DFT (PBE) run on marcasite-type RuP2 finished: lowest optical phonon at the zone centre (negative if imaginary) = 189.3 cm⁻¹
DFT (PBE) run on Sr2MgWO6 (I4/m), +1% uniaxial strain along [001], other dimensions held (remark: doubtful) finished: mean electron mass = 1.28 electron masses
PBEsol+D3 run on cubic perovskite CsCdBr3 (Pm-3m) finished: shear modulus (Hill average) = 16.34 GPa, Young's modulus (Hill average) = 42.28 GPa, elastic constant C11 = 61.84 GPa, elastic constant C12 = 20.33 GPa, elastic constant C44 = 13.91 GPa [experiment: CsCdBr3 (P63/mmc): shear modulus = 4.5 GPa (G44 = G55, approximate)]
PET-OMat-S (machine-learned potential) run on ordered Hf0.125Zr0.875N (I4/mmm, #139), +2% [100] uniaxial strain finished: volume = 12 Å³ per atom